Within r²SCAN + spin-orbit coupling, p-type carriers in Ag2Te4O11 (space group P-1) (remark: The holes are so heavy that they may hop rather than move in bands, which the calculation assumes) is found to have a Seebeck coefficient at 600 K and a carrier concentration of 1e+18 cm⁻³ of 779 uV/K, a Seebeck coefficient at 600 K and a carrier concentration of 1e+19 cm⁻³ of 581 uV/K, a Seebeck coefficient at 600 K and a carrier concentration of 1e+20 cm⁻³ of 382 uV/K and a Seebeck coefficient at 600 K and a carrier concentration of 1e+21 cm⁻³ of 180 uV/K. Electrons as charge carriers in Ba2TiSe2S2 (space group I4/mmm) was studied in HSE06 + spin-orbit coupling, where its Seebeck coefficient at 600 K and a carrier concentration of 1e+18 cm⁻³ equals -261 uV/K, its Seebeck coefficient at 600 K and a carrier concentration of 1e+19 cm⁻³ equals -294 uV/K and its Seebeck coefficient at 600 K and a carrier concentration of 1e+20 cm⁻³ equals -113 uV/K. Electrons as charge carriers in AgBF4 (space group Pnma) was studied in HSE06 + spin-orbit coupling, where its Seebeck coefficient at 600 K and a carrier concentration of 1e+18 cm⁻³ equals -522 uV/K, its Seebeck coefficient at 600 K and a carrier concentration of 1e+19 cm⁻³ equals -326 uV/K and its Seebeck coefficient at 600 K and a carrier concentration of 1e+20 cm⁻³ equals -145 uV/K. Electrons as charge carriers in Cs2KAl3F12 (space group R-3m) was studied in HSE06 + spin-orbit coupling, where its Seebeck coefficient at 600 K and a carrier concentration of 1e+18 cm⁻³ equals -492 uV/K, its Seebeck coefficient at 600 K and a carrier concentration of 1e+19 cm⁻³ equals -297 uV/K and its Seebeck coefficient at 600 K and a carrier concentration of 1e+20 cm⁻³ equals -123 uV/K. Within r²SCAN + spin-orbit coupling, electrons in Ba2SrTeO6 (space group R-3) is found to have a Seebeck coefficient at 600 K and a carrier concentration of 1e+18 cm⁻³ of -492 uV/K, a Seebeck coefficient at 600 K and a carrier concentration of 1e+19 cm⁻³ of -296 uV/K, a Seebeck coefficient at 600 K and a carrier concentration of 1e+20 cm⁻³ of -125 uV/K and a Seebeck coefficient at 600 K and a carrier concentration of 1e+21 cm⁻³ of -71 uV/K. Electrons in Sr2Mg3H10 (space group C2/m) was studied in HSE06 + spin-orbit coupling, where its Seebeck coefficient at 600 K and a carrier concentration of 1e+18 cm⁻³ equals -591 uV/K, its Seebeck coefficient at 600 K and a carrier concentration of 1e+19 cm⁻³ equals -393 uV/K, its Seebeck coefficient at 600 K and a carrier concentration of 1e+20 cm⁻³ equals -200 uV/K and its Seebeck coefficient at 600 K and a carrier concentration of 1e+21 cm⁻³ equals -63 uV/K. P-type carriers in SrYAl3O7 (space group Cmm2) was studied in r²SCAN + spin-orbit coupling (remark: The holes are so heavy that they may hop rather than move in bands, which the calculation assumes), where its Seebeck coefficient at 600 K and a carrier concentration of 1e+18 cm⁻³ equals 782 uV/K, its Seebeck coefficient at 600 K and a carrier concentration of 1e+19 cm⁻³ equals 584 uV/K, its Seebeck coefficient at 600 K and a carrier concentration of 1e+20 cm⁻³ equals 386 uV/K and its Seebeck coefficient at 600 K and a carrier concentration of 1e+21 cm⁻³ equals 194 uV/K. Holes in Cd4Te3Se (space group R3m) was studied in r²SCAN + spin-orbit coupling (remark: The undoped crystal's own electrons and holes change the coefficient by 10 μV/K or more up to 10¹⁹ per cm³ at 900 K, and the second set's often at heavier doping and lower temperature too. Those values hang on the gap, and on giving electrons and holes the same relaxation time. r2SCAN usually makes a gap too narrow. HSE06 gives these bands a gap of 0.91 eV), where its Seebeck coefficient at 600 K and a carrier concentration of 1e+18 cm⁻³ equals 484 uV/K, its Seebeck coefficient at 600 K and a carrier concentration of 1e+19 cm⁻³ equals 299 uV/K, its Seebeck coefficient at 600 K and a carrier concentration of 1e+20 cm⁻³ equals 140 uV/K and its Seebeck coefficient at 600 K and a carrier concentration of 1e+21 cm⁻³ equals 65 uV/K. Within r²SCAN + spin-orbit coupling, electrons as charge carriers in Ba6TeSe2S3 (space group C2/m) is found to have a Seebeck coefficient at 600 K and a carrier concentration of 1e+18 cm⁻³ of -590 uV/K, a Seebeck coefficient at 600 K and a carrier concentration of 1e+19 cm⁻³ of -392 uV/K, a Seebeck coefficient at 600 K and a carrier concentration of 1e+20 cm⁻³ of -202 uV/K and a Seebeck coefficient at 600 K and a carrier concentration of 1e+21 cm⁻³ of -61 uV/K. P-type carriers in PrOI (space group P4/nmm) was studied in HSE06, where its Seebeck coefficient at 600 K and a carrier concentration of 1e+18 cm⁻³ equals 733 uV/K, its Seebeck coefficient at 600 K and a carrier concentration of 1e+19 cm⁻³ equals 534 uV/K, its Seebeck coefficient at 600 K and a carrier concentration of 1e+20 cm⁻³ equals 338 uV/K and its Seebeck coefficient at 600 K and a carrier concentration of 1e+21 cm⁻³ equals 158 uV/K. Holes in Cu2HgSiS4 (space group I-42m) was studied in HSE06 + spin-orbit coupling, where its Seebeck coefficient at 600 K and a carrier concentration of 1e+18 cm⁻³ equals 725 uV/K, its Seebeck coefficient at 600 K and a carrier concentration of 1e+19 cm⁻³ equals 527 uV/K, its Seebeck coefficient at 600 K and a carrier concentration of 1e+20 cm⁻³ equals 332 uV/K and its Seebeck coefficient at 600 K and a carrier concentration of 1e+21 cm⁻³ equals 159 uV/K. Electrons as charge carriers in Na2PdSe2 (space group Cmc2_1) was studied in HSE06 + spin-orbit coupling, where its Seebeck coefficient at 600 K and a carrier concentration of 1e+18 cm⁻³ equals -647 uV/K, its Seebeck coefficient at 600 K and a carrier concentration of 1e+19 cm⁻³ equals -449 uV/K, its Seebeck coefficient at 600 K and a carrier concentration of 1e+20 cm⁻³ equals -254 uV/K and its Seebeck coefficient at 600 K and a carrier concentration of 1e+21 cm⁻³ equals -90 uV/K. P-type carriers in Ba2WO3F4 (space group Cc) was studied in r²SCAN + spin-orbit coupling (remark: The holes are so heavy that they may hop rather than move in bands, which the calculation assumes), where its Seebeck coefficient at 600 K and a carrier concentration of 1e+18 cm⁻³ equals 823 uV/K, its Seebeck coefficient at 600 K and a carrier concentration of 1e+19 cm⁻³ equals 625 uV/K, its Seebeck coefficient at 600 K and a carrier concentration of 1e+20 cm⁻³ equals 426 uV/K and its Seebeck coefficient at 600 K and a carrier concentration of 1e+21 cm⁻³ equals 226 uV/K. P-type carriers in Ga4GeSb2Te (space group I-42m) was studied in HSE06 + spin-orbit coupling, where its Seebeck coefficient at 600 K and a carrier concentration of 1e+18 cm⁻³ equals 495 uV/K, its Seebeck coefficient at 600 K and a carrier concentration of 1e+19 cm⁻³ equals 304 uV/K and its Seebeck coefficient at 600 K and a carrier concentration of 1e+20 cm⁻³ equals 140 uV/K. Electrons in Er2O2(CN2) (space group P-3m1) was studied in r²SCAN + spin-orbit coupling, where its Seebeck coefficient at 600 K and a carrier concentration of 1e+18 cm⁻³ equals -548 uV/K, its Seebeck coefficient at 600 K and a carrier concentration of 1e+19 cm⁻³ equals -352 uV/K, its Seebeck coefficient at 600 K and a carrier concentration of 1e+20 cm⁻³ equals -171 uV/K and its Seebeck coefficient at 600 K and a carrier concentration of 1e+21 cm⁻³ equals -74 uV/K. Within r²SCAN + spin-orbit coupling, p-type carriers in Ag2Al2SeS3 (space group C2) is found to have a Seebeck coefficient at 600 K and a carrier concentration of 1e+18 cm⁻³ of 784 uV/K, a Seebeck coefficient at 600 K and a carrier concentration of 1e+19 cm⁻³ of 585 uV/K, a Seebeck coefficient at 600 K and a carrier concentration of 1e+20 cm⁻³ of 387 uV/K and a Seebeck coefficient at 600 K and a carrier concentration of 1e+21 cm⁻³ of 191 uV/K. Within HSE06 + spin-orbit coupling, holes in Cu2In2Te3S (space group C2) is found to have a Seebeck coefficient at 600 K and a carrier concentration of 1e+18 cm⁻³ of 544 uV/K, a Seebeck coefficient at 600 K and a carrier concentration of 1e+19 cm⁻³ of 351 uV/K, a Seebeck coefficient at 600 K and a carrier concentration of 1e+20 cm⁻³ of 184 uV/K and a Seebeck coefficient at 600 K and a carrier concentration of 1e+21 cm⁻³ of 74 uV/K. Within r²SCAN + spin-orbit coupling, p-type carriers in chalcopyrite BeGeP2 (remark: The undoped crystal's own electrons and holes change the coefficient by 10 μV/K or more up to 10¹⁸ per cm³ at 900 K, and the second set's often at heavier doping and lower temperature too. Those values hang on the gap, and on giving electrons and holes the same relaxation time. r2SCAN usually makes a gap too narrow. HSE06 gives these bands a gap of 1.58 eV) is found to have a Seebeck coefficient at 600 K and a carrier concentration of 1e+18 cm⁻³ of 611 uV/K, a Seebeck coefficient at 600 K and a carrier concentration of 1e+19 cm⁻³ of 414 uV/K, a Seebeck coefficient at 600 K and a carrier concentration of 1e+20 cm⁻³ of 226 uV/K and a Seebeck coefficient at 600 K and a carrier concentration of 1e+21 cm⁻³ of 76 uV/K. Within HSE06 + spin-orbit coupling, electrons in hexagonal Na3P (space group P63/mmc) is found to have a Seebeck coefficient at 600 K and a carrier concentration of 1e+18 cm⁻³ of -331 uV/K, a Seebeck coefficient at 600 K and a carrier concentration of 1e+19 cm⁻³ of -152 uV/K and a Seebeck coefficient at 600 K and a carrier concentration of 1e+20 cm⁻³ of -49 uV/K. Electrons as charge carriers in BaGa2Se2S2 (space group Cccm) was studied in r²SCAN + spin-orbit coupling, where its Seebeck coefficient at 600 K and a carrier concentration of 1e+18 cm⁻³ equals -477 uV/K, its Seebeck coefficient at 600 K and a carrier concentration of 1e+19 cm⁻³ equals -283 uV/K, its Seebeck coefficient at 600 K and a carrier concentration of 1e+20 cm⁻³ equals -119 uV/K and its Seebeck coefficient at 600 K and a carrier concentration of 1e+21 cm⁻³ equals -49 uV/K. Within HSE06 + spin-orbit coupling, p-type carriers in Ba2LaInO5 (space group Cmc2_1) is found to have a Seebeck coefficient at 600 K and a carrier concentration of 1e+18 cm⁻³ of 759 uV/K, a Seebeck coefficient at 600 K and a carrier concentration of 1e+19 cm⁻³ of 561 uV/K, a Seebeck coefficient at 600 K and a carrier concentration of 1e+20 cm⁻³ of 363 uV/K and a Seebeck coefficient at 600 K and a carrier concentration of 1e+21 cm⁻³ of 171 uV/K. Electrons as charge carriers in Ca2Bi (space group I4/mmm) was studied in HSE06 + spin-orbit coupling, where its Seebeck coefficient at 600 K and a carrier concentration of 1e+18 cm⁻³ equals -259 uV/K, its Seebeck coefficient at 600 K and a carrier concentration of 1e+19 cm⁻³ equals -354 uV/K, its Seebeck coefficient at 600 K and a carrier concentration of 1e+20 cm⁻³ equals -190 uV/K and its Seebeck coefficient at 600 K and a carrier concentration of 1e+21 cm⁻³ equals -58 uV/K. Electrons as charge carriers in CaLa2S2F4 (space group I4/mmm) was studied in r²SCAN + spin-orbit coupling, where its Seebeck coefficient at 600 K and a carrier concentration of 1e+18 cm⁻³ equals -542 uV/K, its Seebeck coefficient at 600 K and a carrier concentration of 1e+19 cm⁻³ equals -345 uV/K and its Seebeck coefficient at 600 K and a carrier concentration of 1e+20 cm⁻³ equals -158 uV/K. Electrons as charge carriers in C6H6KNaO7 (space group P-1) was studied in HSE06 + spin-orbit coupling (remark: The electrons are so heavy that they may hop rather than move in bands, which the calculation assumes), where its Seebeck coefficient at 600 K and a carrier concentration of 1e+18 cm⁻³ equals -764 uV/K, its Seebeck coefficient at 600 K and a carrier concentration of 1e+19 cm⁻³ equals -566 uV/K, its Seebeck coefficient at 600 K and a carrier concentration of 1e+20 cm⁻³ equals -367 uV/K and its Seebeck coefficient at 600 K and a carrier concentration of 1e+21 cm⁻³ equals -170 uV/K.